{"formula": "Ba2Ca2Cu2Ga2O6SSe", "sg": "#51", "xc": "HSE06+D3", "calculated bandgap energy [eV]": 2.20}
{"formula": "ZnGeN2", "sg": "P-4m2", "xc": "HSE06", "calculated bandgap energy [eV]": 2.51, "lab value": "ZnGeN2 (orthorhombic, Pna21): band gap = 3.3 eV"}
{"formula": "Sm2SiO4(SeO4)", "sg": "P-1", "xc": "HSE06", "remark": "4f levels left out", "calculated bandgap energy [eV]": 4.63}
{"formula": "Sr3Pd4H12", "sg": "Im-3m", "xc": "r2SCAN", "calculated bandgap energy [eV]": 0.00}